{"formula": "amorphous SiO2 with 4.1 OH per nm²", "case": "reaction (O)2Zr(C5H5)(NMe2)* + H2O → (O)2Zr(C5H5)(OH)* + HNMe2 (co-reactant's ligand exchange; following O-H* + ZrCp(NMe2)3 → O-Zr(C5H5)(NMe2)2* + HNMe2 and then O-H* + O-Zr(C5H5)(NMe2)2* → (O)2Zr(C5H5)(NMe2)* + HNMe2; the grafted Zr is bonded to two O of the surface), 1.45 nm² cell", "xc": "transition-state theory on HSE06-D3(BJ)//r2SCAN+rVV10 with a ωB97M-V cluster correction", "remark": "r2SCAN+rVV10 missed its lab check on barriers; a higher saddle may lie on the way; one patch of a glass that a learned potential made; the reference surface relaxed to a lower form", "log10 of the first-order rate constant in s⁻¹ for barrier crossing from the adsorbed state at 300 °C": 6.1, "log10 of the first-order rate constant in s⁻¹ for barrier crossing from the adsorbed state at 400 °C": 6.8}
{"formula": "non-crystalline Si3N4 with surface concentrations [NH2] = 4.3 nm⁻² and [NH] = 4.3 nm⁻²", "case": "etch step (*N)3SiF + HCl(g) → (*N)2SiClF + *NH (HCl breaking the Si-N back bond), Si site with initial bond lengths Si-F 1.60 Å and Si-N 1.73, 1.76, 1.78 Å, breaking the 1.73 Å bond, 1.16 nm² cell", "xc": "transition-state theory on rev-vdW-DF2//r2SCAN+rVV10", "remark": "r2SCAN+rVV10 missed its lab check on barriers; a higher saddle may lie on the way; a lower path may exist; a proton is already shared or passed in the adsorbed state; its edge-sharing tetrahedra may be unusually reactive; one patch of a glass that a learned potential made; one site of one small amorphous model; the surface is metastable, as it has a lower form", "base-10 logarithm of the first-order rate constant in s⁻¹ for reaction of the adsorbed reactant at 25 °C": -12.9, "base-10 logarithm of the first-order rate constant in s⁻¹ for reaction of the adsorbed reactant at 250 °C": -2.0, "base-10 logarithm of the first-order rate constant in s⁻¹ for reaction of the adsorbed reactant at 600 °C": 3.8}
{"formula": "clean Ge(001)-2×1", "case": "reaction InCl3(g) → InCl2* + Cl* (dissociative adsorption; the two halves go to neighbouring atoms of two dimers in one row) at whichever two nearby dimer atoms give the lowest path (bare Ge and bare Ge), 2.56 nm² cell", "xc": "transition-state theory on HSE06-D3(BJ)//r2SCAN+rVV10", "remark": "r2SCAN+rVV10 missed its lab check on barriers; a lower path may exist; a state with two lone dangling bonds may have a lower, spin-polarized form; the saddle may be that of another motion", "log₁₀ of the first-order rate constant for reaction from the adsorbed state, in s⁻¹, at 300 °C": 8.9, "log₁₀ of the first-order rate constant for reaction from the adsorbed state, in s⁻¹, at 400 °C": 9.5, "log₁₀ of the first-order rate constant for reaction from the adsorbed state, in s⁻¹, at 500 °C": 10.0}
{"formula": "Br-covered Si(111) with one adatom bound to each topmost Si", "case": "etch step (*Si)3SiBr + H2O(g) + H2O(g) → (*Si)3Si(OH) + HBr(g) + H2O(g) (H2O replacing Br, with a second H2O as the proton's relay), cell area 1.15 nm²", "xc": "transition-state theory on HSE06-D3(BJ)//r2SCAN+rVV10", "remark": "r2SCAN+rVV10 missed its lab check on barriers", "base-10 logarithm of the first-order rate constant in s⁻¹ for reaction of the adsorbed reactant at 25 °C": -18.6, "base-10 logarithm of the first-order rate constant in s⁻¹ for reaction of the adsorbed reactant at 250 °C": -7.5, "base-10 logarithm of the first-order rate constant in s⁻¹ for reaction of the adsorbed reactant at 600 °C": -1.7}